Relaxed structures from a DFT study of S on As's site at the As core of the 90° Shockley partial in AlAs (F-43m)

They can include metastable forms and reference structures, such as a clean host or a free molecule. Learned potentials proposed many of the starting structures, and made any amorphous part.

The defect in the dipole's cell (Al288As287S, net moment 1 μB), relaxed in r2SCAN:
576
Lattice="19.6482 -19.728 0.0167 22.0094 19.728 -0.0284 0 0 16.0645" pbc="T T T"
As 20.438 -16.856 0.032
Al 22.734 -16.027 0.029
As 15.68 -13.561 0.029
As 22.63 -13.567 0.015
Al 18.004 -12.737 0.024
As 10.99 -10.278 0.031
As 17.976 -10.271 0.014
Al 20.298 -9.452 0.007
Al 13.324 -9.439 0.009
As 20.338 -6.988 0.001
Al 29.496 -6.256 -0.001
Al 8.618 -6.129 0.023
As 8.534 -3.662 0.026
Al 3.814 -2.868 0.026
As 38.145 -0.415 0.038
Al 1.105 0.415 0.038
As 35.474 2.841 0.041
Al 37.794 3.7 0.018
As 30.666 6.08 0.031
As 16.738 6.198 -0.005
As 23.638 6.171 -0.009
Al 19.042 7.008 -0.01
Al 25.974 6.98 -0.002
Al 32.996 6.955 0.019
As 26.004 9.447 0
As 19.057 9.461 0.001
Al 14.449 10.247 0.015
Al 21.362 10.287 -0.004
Al 28.334 10.268 0.015
As 21.317 12.746 0
As 28.307 12.74 0.003
Al 16.686 13.556 0.022
Al 23.627 13.567 -0.002
As 23.512 16.026 -0.005
Al 18.839 16.861 0.018
As 36.213 -3.715 0.067
Al 31.773 -2.985 0.09
S 31.688 -0.685 0.099
As 3.449 -0.42 0.09
Al 7.994 0.427 0.063
Al 35.764 0.37 0.138
Al 30.659 3.585 0.073
As 14.41 12.694 0.053
Al 14.079 0.635 0.157
Al 11.523 0.639 1.538
As 12.251 -3.601 1.874
Al 24.4 0.419 1.915
As 10.965 2.979 1.935
As 16.982 -16.843 2.046
Al 19.29 -16.017 2.04
As 19.176 -13.557 2.028
As 26.066 -13.522 1.994
Al 14.484 -12.762 2.038
Al 21.485 -12.737 2.022
As 14.478 -10.278 2.024
As 21.449 -10.277 2.013
As 28.336 -10.271 1.988
Al 30.651 -9.509 1.998
Al 9.827 -9.417 2.042
Al 16.813 -9.45 2.023
Al 23.755 -9.448 2.008
As 30.634 -7.079 1.994
As 16.856 -6.977 2.021
As 23.784 -6.992 2.001
As 9.837 -6.92 2.031
Al 19.195 -6.161 2.01
Al 26.094 -6.183 1.994
Al 12.187 -6.09 1.963
As 5.037 -3.673 2.04
As 19.333 -3.696 2.009
As 26.198 -3.724 1.985
Al 21.677 -2.859 1.99
Al 28.504 -2.907 1.991
Al 14.681 -2.849 1.979
As 28.994 -0.482 1.963
As 22.033 -0.409 1.972
Al 17.508 0.425 2
Al 39.323 0.427 2.01
As 4.234 2.868 2.015
As 17.753 2.879 1.995
As 24.704 2.872 1.974
Al 34.232 3.584 2.049
Al 20.069 3.713 1.991
Al 27.082 3.66 1.981
Al 6.49 3.762 1.978
Al 13.241 3.821 1.998
As 27.149 6.134 1.997
As 34.161 6.084 2.022
As 13.294 6.247 1.998
As 20.173 6.172 1.998
Al 29.501 6.929 2.041
Al 8.711 7.02 1.957
Al 15.604 7.008 2.005
Al 22.488 7.002 1.997
As 29.519 9.424 2.021
As 15.605 9.451 2.015
As 22.52 9.464 2.004
Al 17.901 10.277 2.007
Al 24.84 10.287 2.006
As 17.854 12.729 2.013
As 24.81 12.753 2.008
Al 20.147 13.561 2.008
Al 27.133 13.588 2.012
As 20.028 16.016 2.005
Al 22.317 16.85 2.001
As 21.999 19.305 2.005
Al 32.9 -6.209 2.068
As 32.836 -3.751 2.142
Al 7.361 -2.796 2.068
Al 35.076 -2.811 2.075
As 15.187 -0.421 2.052
As 34.51 -0.422 2.114
Al 4.658 0.424 2.067
As 31.839 2.693 2.08
As 7.055 -0.341 2.183
Al 31.487 0.227 2.248
As 11.815 -0.416 3.749
Al 11.182 -2.802 3.943
Al 27.764 0.386 3.858
Al 35.873 0.404 3.937
As 20.446 -16.853 4.047
Al 22.744 -16.026 4.043
As 15.692 -13.555 4.041
As 22.631 -13.569 4.029
Al 18.013 -12.734 4.036
Al 24.926 -12.74 4.019
As 10.99 -10.286 4.044
As 17.984 -10.271 4.027
As 24.884 -10.29 4.013
Al 20.304 -9.452 4.021
Al 27.185 -9.491 4.001
Al 13.315 -9.413 4.025
As 27.182 -7.055 4.002
As 20.343 -6.99 4.014
As 13.336 -6.92 4.003
Al 29.496 -6.333 4.006
Al 22.66 -6.159 4.006
Al 15.694 -6.127 4.024
Al 8.679 -6.025 4.044
As 29.492 -3.922 3.978
As 15.797 -3.653 4.029
As 22.789 -3.7 3.998
As 36.26 -3.731 4.028
Al 3.792 -2.876 4.039
Al 18.183 -2.855 4.01
Al 25.111 -2.876 3.985
As 3.458 -0.422 4.031
As 18.543 -0.406 4.046
As 25.438 -0.425 3.953
As 38.225 -0.411 4.016
Al 1.13 0.42 4.022
Al 20.904 0.427 3.994
As 28.231 2.819 4.006
As 14.33 2.882 3.976
As 21.204 2.88 3.993
As 35.492 2.861 4.048
As 7.563 3.014 4.012
Al 16.632 3.707 4.005
Al 23.543 3.709 3.982
Al 37.808 3.711 4.023
Al 9.852 3.805 3.989
As 9.858 6.243 3.961
As 16.722 6.163 4.009
As 23.649 6.174 3.998
Al 32.995 6.946 4.028
Al 12.155 7.033 4.006
Al 19.027 6.989 4.006
Al 25.984 6.992 3.999
As 19.049 9.445 4.01
As 12.149 9.466 4.004
As 26.022 9.467 4.009
Al 14.454 10.255 4.018
Al 21.354 10.277 4.012
Al 28.357 10.303 4.019
As 14.424 12.698 4.034
As 21.31 12.736 4.014
As 28.358 12.795 4.014
Al 16.705 13.546 4.019
Al 23.618 13.559 4.014
As 23.497 16.017 4.01
Al 18.876 16.861 4.013
As 8.706 -3.503 4.051
Al 14.094 0.422 4.071
Al 30.663 3.532 4.089
As 30.669 6.043 4.056
Al 31.71 -3.044 4.217
Al 8.039 0.616 4.29
As 31.292 -0.631 4.716
Al 10.351 0.615 5.415
As 28.959 -0.611 5.74
As 19.174 -13.561 6.047
As 26.063 -13.524 6.042
Al 14.517 -12.726 6.046
Al 21.484 -12.741 6.04
As 14.493 -10.254 6.03
As 21.446 -10.281 6.031
As 28.337 -10.271 6.011
Al 23.752 -9.453 6.019
Al 30.647 -9.494 6.032
Al 9.828 -9.416 6.048
Al 16.826 -9.44 6.032
As 30.644 -7.06 6.033
As 16.866 -6.975 6.02
As 23.777 -6.998 6.016
As 9.838 -6.92 6.047
Al 19.201 -6.158 6.018
Al 26.088 -6.203 6.01
Al 12.185 -6.075 6.03
As 26.173 -3.751 6
As 5.005 -3.709 6.04
As 19.335 -3.698 6.008
As 12.246 -3.581 6.033
Al 28.49 -3.02 5.971
Al 21.675 -2.86 6.002
Al 35.148 -2.923 6.046
Al 7.314 -2.817 6.046
As 34.904 -0.46 5.987
As 22.026 -0.411 5.994
Al 24.354 0.44 5.961
Al 39.36 0.43 6.012
As 4.216 2.872 6.043
As 10.987 2.941 5.95
As 17.749 2.874 6.011
As 24.684 2.888 5.995
Al 13.269 3.746 5.993
Al 20.067 3.705 6.002
Al 27.047 3.697 5.983
Al 6.483 3.757 6.046
As 13.293 6.193 5.995
As 20.172 6.167 6.012
As 27.137 6.161 6.012
As 34.202 6.157 6.04
Al 29.49 6.95 6.035
Al 8.712 7.015 5.983
Al 15.593 6.998 6.015
Al 22.489 6.993 6.007
As 15.601 9.445 6.023
As 29.515 9.438 6.028
As 22.515 9.455 6.017
Al 17.902 10.262 6.017
Al 24.836 10.273 6.018
As 17.863 12.712 6.016
As 24.797 12.736 6.02
Al 20.153 13.559 6.023
Al 27.118 13.561 6.018
As 20.038 16.017 6.02
Al 22.329 16.855 6.023
As 22.052 19.317 6.024
As 16.975 -16.845 6.064
Al 19.288 -16.022 6.058
Al 32.946 -6.285 6.083
As 32.927 -3.853 6.148
Al 14.66 -2.799 6.06
As 6.75 -0.415 6.118
Al 4.474 0.411 6.085
Al 17.383 0.427 6.062
As 31.969 2.807 6.145
Al 34.301 3.689 6.061
As 15.001 -0.351 6.189
Al 32.663 0.43 6.44
As 10.215 -0.413 7.697
Al 27.937 0.418 7.84
Al 10.831 -2.795 7.946
As 25.546 -0.413 7.914
As 22.634 -13.561 8.049
Al 24.921 -12.699 8.036
As 17.978 -10.268 8.045
As 24.896 -10.25 8.03
Al 27.205 -9.451 8.017
Al 13.323 -9.434 8.041
Al 20.301 -9.449 8.038
As 13.365 -6.958 8.015
As 20.337 -6.984 8.031
As 27.227 -6.999 8.019
Al 15.714 -6.151 8.031
Al 22.657 -6.156 8.022
Al 29.538 -6.216 8.033
As 29.608 -3.753 8.018
As 36.28 -3.788 8.042
As 15.849 -3.692 8.022
As 22.788 -3.692 8.011
Al 18.209 -2.866 8.021
Al 25.114 -2.859 7.993
As 18.588 -0.423 8.01
As 38.291 -0.429 8.037
Al 20.907 0.431 7.993
Al 35.982 0.395 7.973
As 7.628 2.875 8.022
As 21.2 2.884 8.013
As 28.247 2.858 7.974
As 14.412 3.02 8.014
Al 23.535 3.716 8.005
Al 9.878 3.772 7.961
Al 16.694 3.775 8.021
As 9.854 6.213 7.981
As 16.754 6.216 8.024
As 23.639 6.175 8.02
Al 12.158 6.991 8.005
Al 19.052 7.018 8.023
Al 25.973 6.983 8.024
Al 32.993 6.965 8.043
As 12.154 9.426 8.008
As 26 9.448 8.031
As 19.06 9.469 8.031
Al 14.457 10.224 8.043
Al 21.365 10.288 8.029
Al 28.331 10.262 8.039
As 21.317 12.745 8.034
As 28.298 12.731 8.033
Al 16.719 13.496 8.032
Al 23.627 13.564 8.033
As 23.511 16.022 8.034
Al 18.889 16.834 8.037
As 20.439 -16.855 8.071
Al 22.733 -16.023 8.065
As 15.685 -13.556 8.06
Al 18.01 -12.734 8.055
As 10.989 -10.271 8.062
Al 8.607 -6.136 8.058
As 8.514 -3.677 8.062
Al 3.812 -2.872 8.063
As 3.456 -0.423 8.136
Al 1.123 0.417 8.094
Al 7.924 0.4 8.089
As 35.487 2.833 8.071
Al 30.648 3.624 8.088
Al 37.809 3.708 8.05
As 30.657 6.108 8.055
As 14.431 12.664 8.079
Al 31.928 -3.023 8.208
Al 13.979 0.623 8.28
As 32.492 -0.622 8.726
Al 11.654 0.61 9.388
As 12.259 -3.582 9.894
As 34.755 -0.61 9.852
As 28.805 -0.473 9.903
Al 24.377 0.43 9.939
As 26.064 -13.529 10.027
As 21.449 -10.277 10.045
As 28.332 -10.277 10.02
Al 30.647 -9.525 10.027
Al 23.754 -9.448 10.039
As 30.638 -7.096 10.026
As 23.782 -6.99 10.03
Al 19.191 -6.161 10.04
Al 26.091 -6.183 10.02
Al 12.189 -6.07 9.991
As 19.327 -3.696 10.038
As 26.185 -3.722 10.004
Al 21.668 -2.857 10.017
Al 28.493 -2.935 10.006
Al 14.701 -2.819 10.012
As 22.023 -0.406 9.998
Al 17.556 0.419 10.047
As 10.973 2.934 9.955
As 17.774 2.88 10.027
As 24.697 2.879 10.006
Al 20.079 3.717 10.028
Al 27.069 3.674 10.01
Al 6.486 3.752 10.005
Al 13.235 3.805 9.993
As 27.145 6.144 10.03
As 34.15 6.078 10.047
As 13.298 6.237 10.028
As 20.178 6.177 10.033
Al 8.708 7.015 9.985
Al 15.605 7.001 10.034
Al 22.492 7.003 10.033
As 22.519 9.465 10.041
Al 17.905 10.267 10.045
Al 24.84 10.285 10.042
As 24.806 12.75 10.045
Al 20.152 13.553 10.048
Al 27.129 13.581 10.046
Al 22.322 16.848 10.044
As 16.983 -16.844 10.082
Al 19.294 -16.017 10.079
As 19.175 -13.559 10.063
Al 14.478 -12.767 10.067
Al 21.485 -12.738 10.056
As 14.475 -10.283 10.055
Al 16.811 -9.452 10.054
Al 9.829 -9.41 10.073
As 16.854 -6.98 10.051
As 9.841 -6.914 10.062
Al 32.931 -6.32 10.126
As 5.029 -3.68 10.078
Al 35.148 -3.04 10.064
Al 7.352 -2.802 10.104
As 15.284 -0.423 10.079
Al 4.645 0.419 10.121
Al 39.327 0.431 10.065
As 31.761 2.781 10.147
As 4.228 2.865 10.051
Al 34.2 3.579 10.065
Al 29.493 6.949 10.07
As 15.61 9.441 10.051
As 29.516 9.437 10.052
As 17.859 12.719 10.057
As 20.033 16.01 10.052
As 22.002 19.304 10.063
As 32.894 -3.891 10.238
As 7.028 -0.352 10.233
Al 31.041 0.412 10.384
As 11.804 -0.396 11.7
Al 27.698 0.403 11.889
Al 24.924 -12.745 12.05
As 24.878 -10.295 12.044
Al 27.18 -9.498 12.031
As 27.171 -7.061 12.029
As 20.336 -6.996 12.043
As 13.338 -6.918 12.029
Al 29.487 -6.35 12.029
Al 22.651 -6.163 12.035
As 29.472 -3.936 11.995
As 22.774 -3.702 12.023
Al 18.19 -2.854 12.045
Al 25.092 -2.878 12.009
Al 11.197 -2.77 11.96
As 25.391 -0.423 11.985
As 38.101 -0.422 12.008
Al 14.094 0.403 12.032
Al 20.936 0.426 12.047
Al 35.719 0.41 12.018
As 28.213 2.828 12.04
As 14.33 2.871 11.985
As 21.212 2.88 12.034
As 7.567 3.006 12.038
Al 16.628 3.702 12.023
Al 23.548 3.708 12.025
Al 9.857 3.797 11.971
As 9.856 6.236 11.986
As 16.723 6.159 12.041
As 23.652 6.173 12.036
Al 12.153 7.024 12.026
Al 19.026 6.99 12.041
Al 25.987 6.99 12.041
As 12.147 9.455 12.035
As 26.024 9.465 12.046
Al 21.352 10.278 12.05
As 28.361 12.796 12.048
As 20.447 -16.856 12.086
Al 22.746 -16.029 12.079
As 15.676 -13.571 12.072
As 22.629 -13.572 12.064
Al 18.002 -12.745 12.068
As 10.991 -10.284 12.075
As 17.976 -10.281 12.058
Al 20.297 -9.458 12.052
Al 13.315 -9.412 12.055
Al 15.697 -6.131 12.057
Al 8.683 -6.021 12.073
As 36.26 -3.757 12.11
As 15.805 -3.66 12.059
As 8.716 -3.502 12.078
Al 3.79 -2.877 12.079
As 3.454 -0.423 12.094
As 18.59 -0.41 12.093
Al 1.116 0.416 12.088
As 35.449 2.856 12.064
Al 37.792 3.693 12.051
As 30.65 6.095 12.103
Al 32.992 6.949 12.061
As 19.046 9.449 12.055
Al 14.46 10.218 12.066
Al 28.357 10.306 12.056
As 14.436 12.651 12.107
As 21.306 12.738 12.059
Al 16.708 13.517 12.074
Al 23.616 13.559 12.052
As 23.492 16.018 12.057
Al 18.864 16.853 12.051
Al 31.688 -3.062 12.211
Al 30.624 3.609 12.154
Al 8.052 0.608 12.315
As 31.149 -0.648 12.634
Al 10.39 0.627 13.389
As 28.883 -0.634 13.751
As 28.333 -10.278 14.041
Al 23.742 -9.462 14.049
As 23.761 -7.008 14.045
Al 26.07 -6.217 14.037
As 26.134 -3.766 14.022
As 19.339 -3.702 14.044
Al 28.446 -3.053 13.99
Al 21.681 -2.864 14.042
Al 24.379 0.432 14.034
As 17.739 2.873 14.04
As 24.687 2.882 14.04
As 10.976 2.954 13.96
Al 20.064 3.703 14.038
Al 27.05 3.681 14.043
Al 13.253 3.752 13.977
As 13.291 6.195 14.023
As 20.17 6.164 14.046
Al 8.712 7.01 14.006
Al 15.594 6.991 14.048
Al 22.488 6.991 14.044
As 16.955 -16.853 14.092
Al 19.275 -16.031 14.088
As 19.162 -13.57 14.079
As 26.064 -13.526 14.073
Al 14.509 -12.735 14.081
Al 21.474 -12.749 14.071
As 14.489 -10.261 14.06
As 21.437 -10.289 14.062
Al 30.642 -9.502 14.059
Al 9.83 -9.417 14.083
Al 16.822 -9.446 14.065
As 30.625 -7.07 14.062
As 16.865 -6.981 14.053
As 9.841 -6.92 14.077
Al 32.92 -6.281 14.117
Al 19.201 -6.163 14.053
Al 12.188 -6.079 14.057
As 5.014 -3.706 14.073
As 12.249 -3.587 14.052
Al 35.097 -2.914 14.104
Al 7.328 -2.822 14.07
Al 14.661 -2.825 14.087
As 34.792 -0.455 14.084
As 22.047 -0.417 14.052
Al 4.509 0.413 14.13
Al 17.406 0.426 14.082
Al 39.232 0.413 14.062
As 4.228 2.871 14.077
Al 34.271 3.675 14.107
Al 6.493 3.756 14.069
As 34.193 6.145 14.07
As 27.14 6.15 14.055
Al 29.485 6.962 14.095
As 15.603 9.435 14.075
As 29.513 9.447 14.07
As 22.517 9.453 14.052
Al 17.898 10.271 14.064
Al 24.838 10.273 14.053
As 17.851 12.726 14.086
As 24.802 12.736 14.054
Al 20.142 13.569 14.065
Al 27.123 13.563 14.051
As 20.013 16.031 14.072
Al 22.308 16.861 14.063
As 21.964 19.317 14.057
As 32.875 -3.84 14.167
As 6.802 -0.414 14.175
As 15.007 -0.37 14.167
As 31.942 2.794 14.163
Al 32.507 0.379 14.335
As 10.357 -0.388 15.731
Al 27.192 -9.471 16.048
As 13.365 -6.962 16.046
As 27.193 -7.027 16.049
As 29.513 -3.817 16.041
Al 25.123 -2.864 16.041
Al 10.863 -2.812 15.982
As 25.603 -0.426 15.975
Al 20.906 0.426 16.038
Al 28.031 0.362 15.963
As 28.263 2.822 16.021
As 21.196 2.878 16.047
As 14.354 3.033 16.041
Al 23.534 3.711 16.045
Al 9.88 3.788 15.97
As 9.857 6.223 16.014
Al 12.161 6.999 16.033
As 12.153 9.434 16.042
Al 24.915 -12.707 16.066
As 24.884 -10.262 16.06
Al 15.715 -6.158 16.065
Al 22.658 -6.16 16.058
As 15.849 -3.695 16.058
As 22.795 -3.697 16.051
Al 18.214 -2.874 16.057
As 18.574 -0.426 16.05
As 7.638 2.887 16.057
Al 16.677 3.756 16.051
